DFT results

Task: estimate the PBEsol result for the yttrium gallium telluride Y2GaTe (#166).
Answer: resistivity ρ at 300 K 37.8 uOhm cm

Task: estimate the PBEsol result for ScMgPd6 (P4/mmm).
Answer: resistivity ρ at 300 K 14.5 uOhm cm

Task: estimate the PBEsol result for the niobium molybdenum arsenide NbMoAs2 (#156).
Answer: resistivity ρ at 300 K 42.1 uOhm cm

Q: What does r2SCAN give for the platinum germanide PtGe (#129)?
A: The resistivity ρ at 300 K is 11.7 uOhm cm.

Q: What does r2SCAN give for ScZrAl4 intermetallic (#216)?
A: The resistivity ρ at 300 K is 16.7 uOhm cm.

Task: estimate the PBEsol result for Ti3Ta3Ge2Si (#189) (remark: doubtful).
Answer: resistivity ρ at 300 K 116.5 uOhm cm

Q: What does PBEsol give for the yttrium silicide Y3Si2 (#127)?
A: The resistivity ρ at 300 K is 84.9 uOhm cm.

Measurements on Au (Fm-3m) find a resistivity of 2.35 μΩ cm (bulk).
Q: What does PBEsol give for hcp Au?
A: The resistivity ρ at 300 K is 2.9 uOhm cm.

Q: What does r2SCAN give for B2 MgLa (Pm-3m)?
A: The resistivity ρ at 300 K is 60.5 uOhm cm.

Task: estimate the r2SCAN result for ordered Ta0.25Nb0.75 (#63).
Answer: resistivity ρ at 300 K 24.3 uOhm cm

Measurements on TiN (Fm-3m) find a resistivity of 25 μΩ cm (bulk).
Q: What does r2SCAN give for rock-salt TiN (Fm-3m) (remark: doubtful: two programs disagree under PBEsol)?
A: The resistivity ρ at 300 K is 16.9 uOhm cm.

Q: What does PBEsol give for the calcium indium aluminum germanide CaInAlGe2 (#156)?
A: The resistivity ρ at 300 K is 48.0 uOhm cm.